orthorhombic Ni2BiS (Pmma), freestanding sheet, 1 ML | rev-vdW-DF2 | work function φ: 4.40 eV
NiNbGe2 (P4/nmm), (100) surface, 11.0 Å film | r²SCAN (remark: doubtful) | work function φ: 4.53 eV
orthorhombic YbAuIn2 (001) (Cmcm), 3.8-Å-thick slab | MS-PBEl | work function φ: 3.77 eV
Nb3Ir4Zn (P4/mmm), (110) surface, 6.1 Å film | PBEsol | work function φ: 4.75 eV
Sc4GeS3, slab model of the (100) surface, ca. 8 Å thick, outermost scandium exchanged for indium | HSE12 (remark: doubtful: this k-mesh is coarse for a metal) | work function φ: 3.82 eV
tetragonal PdNi2Al3 (110) (P4/mmm), 8.2-Å-thick slab | PBEsol | work function φ: 4.79 eV
Zr2CuZn6, (0001) film, about 11 Å thick (on the ordered crystal's own axes) | PBEsol | work function φ: 4.53 eV
orthorhombic NbMoSi (001) (Pnma), 12.0-Å-thick slab | r²SCAN | work function φ: 4.49 eV
Sc6Rh5Ge (Immm), (001) surface, 20.5 Å film | r²SCAN | work function φ: 3.79 eV
tetragonal MgSnP (100) (P4/nmm), 4.4-Å-thick slab | r2SCAN+SOC | work function φ: 4.15 eV
rocksalt InAs (110), 8.0-Å-thick slab | PBEsol | work function φ: 4.77 eV; vs observed: InAs (F-43m): work function 4.9 eV (single crystal, (110) face, cleaved facet)
Ti5V3C2N2 (Cm), (010) surface, 6.8 Å film | PBEsol | work function φ: 3.60 eV
Fe5Pt (R-3m), (11-20) surface, 5.8 Å film | HSE06 (remark: not the ground state) | work function φ: 4.10 eV
tetragonal Y3Ru2Au (110) (P4/mmm), 9.6-Å-thick slab | PBEsol | work function φ: 3.57 eV
tetragonal TiMnAl2 (110) (P4/mmm), 3.9-Å-thick slab | PBEsol+SOC | work function φ: 4.25 eV
hexagonal SrAuBi (11-20) (P-6m2), 9.5-Å-thick slab | PBEsol | work function φ: 3.42 eV
Cu2Al, (10-10) film, about 11 Å thick ({211} on the underlying cubic axes), with Ag for the outermost Al | HSE06 | work function φ: 4.25 eV
tetragonal ZrPd2In (110) (P4/mmm), 7.2-Å-thick slab | PBEsol | work function φ: 4.27 eV
tetragonal WPd5Cu4 (110) (P4/mmm), 7.9-Å-thick slab | r²SCAN | work function φ: 4.84 eV
orthorhombic HfCoAl2 (001) (Cmcm), 13.2-Å-thick slab | mBEEF | work function φ: 4.14 eV
monoclinic Pt2Ni8Ga (110) (C2/m), 6.9-Å-thick slab | HSE06 (remark: doubtful: the run may have ended in a false, metastable or unconverged electronic or spin state) | work function φ: 4.32 eV
trigonal IrAg2CuAl4 (11-20) (P3m1), 6.3-Å-thick slab | HSE06 (remark: doubtful: the cells may differ in a second way, such as a distortion that only some of them made, so their differences needn't come from the stated change) | work function φ: 4.63 eV
Ag5Al, slab model of the (10-10) surface, t_film ≈ 9 Å, surface ∥ parent {11-20}_hex, Cu replacing the outermost Ag | r²SCAN | work function φ: 4.47 eV
CaY2As2 (P4/mbm), (100) surface, 11.6 Å film | HSE06 | work function φ: 3.54 eV
rhombohedral RhCu5 (10-10) (R32), 3.8-Å-thick slab | HSE12 | work function φ: 4.55 eV
LiYbO2, slab model of the (001) surface, ca. 7 Å thick, outermost ytterbium exchanged for yttrium | WC | work function φ: 4.03 eV
rhombohedral HgBiAs (11-20) (R3m), 4.0-Å-thick slab | r²SCAN | work function φ: 4.48 eV
orthorhombic ZrPdIn2 (001) (Cmcm), 13.9-Å-thick slab | PBEsol | work function φ: 4.14 eV
IrAl3 (P42/mnm), (100) surface, 9.8 Å film | PBEsol | work function φ: 4.50 eV
tetragonal BaAu2 (110) (I41/amd), 9.4-Å-thick slab | r2SCAN+SOC | work function φ: 2.72 eV
monoclinic Ta5Ru (100) (C2/m), 4.8-Å-thick slab | r²SCAN | work function φ: 3.64 eV
tetragonal Mn3B2 (101) (P4/mbm), 3.8-Å-thick slab | r²SCAN (remark: doubtful) | work function φ: 4.25 eV